DFT results

With r²SCAN, we obtain for Nb3Zn5Zr8 [#221] (no spin) a volume of 19 Å³/atom.

With r²SCAN+U, we obtain for brannerite-type O6Ti2U a density of 6.30 g/cm³ and an energy above competing phases of -12 meV/atom. When it is measured, the density is 6.35 g/cm³ (brannerite, single crystal).

Calculations on AsLaMnO6 [#149] with HSE yield a calculated band gap of 4.4 eV.

With r²SCAN, we obtain for CaF6Rb2Ti [#225] a calculated band gap of 0.7 eV.

With r²SCAN+U fit to orders, Monte Carlo, we obtain for FOV [#14] a Curie temperature by the fit to orders of 182 K.

With r²SCAN+U, we obtain for CoVCl6 [C2] a density of 2.76 g/cm³ and an energy above competing phases of 22 meV/atom.

Calculations on Na2TeBr6 [P-31m] with HSEsol yield a formation energy of -1.0 eV/atom.

With HSE06+D3, we obtain for NaSbSeTe [#6] a net magnetic moment of 0.0 μB/atom.

With HSE, we obtain for Sr2TeBr2 [P-3m1] a calculated band gap of 3.8 eV.

Calculations on CsF6MnPd [#76] with r²SCAN+rVV10 yield a volume of 16 Å³/atom.

Calculations on CdMnO2 [#122] (start: HSE06) with G0W0@HSE06 yield a band gap by G0W0 from HSE06 of 1.59 eV, a least direct gap within one spin by G0W0 from HSE06 of 1.64 eV, a splitting of the conduction edge between the spins by G0W0 from HSE06 of 0.00 eV and a splitting of the valence edge between the spins by G0W0 from HSE06 of 0.00 eV.

With r²SCAN, we obtain for Br3Tl [#214] a density of 4.04 g/cm³, an energy above competing phases of 17 meV/atom and a cohesive energy of 2.10 eV/atom.

Calculations on NH4Br3 [Cm] with r²SCAN+rVV10 yield a net magnetic moment of 0.0 μB/atom.

With r²SCAN+rVV10, we obtain for InTe3Tl4 [#140] a volume of 31 Å³/atom.

With r²SCAN+rVV10, we obtain for GeMnNi6Te [#63] (remark: the magnetic order is undecided) a lead of parallel spins over the best other order of 0.0 meV per magnetic atom.

Calculations on W2MoSi6 [C2/m] with GGA-PBE yield a formation energy of -0.4 eV/atom.

With GGA-PBEsol, we obtain for GaH6LiMg [#1] a calculated least direct gap of 3.51 eV.

Calculations on AsFeO4 [#216] with r²SCAN+U yield a net magnetic moment of 0.0 μB/atom.

With HSE, we obtain for Cu2I6InNa [#8] a calculated least direct gap of 0.47 eV.

Calculations on Cl4MnORu [#12] with r²SCAN+U yield a formation energy of -1.1 eV/atom.

Calculations on Tl2CuMnCl6 [Pbam] with r²SCAN+rVV10 yield a volume of 23 Å³/atom.

With G0W0@r²SCAN, we obtain for P2SSe2 [#36] (start: r²SCAN) a least direct gap by G0W0 from r2SCAN of 2.15 eV and an excess of the least direct gap over the band gap by G0W0 from r2SCAN of 0.17 eV.

Calculations on Cd4CsSb3 [#123] with r²SCAN+rVV10 yield a formation energy of -0.3 eV/atom.

Calculations on Pd2Y3 [#148] with r²SCAN yield a formation energy of -0.7 eV/atom.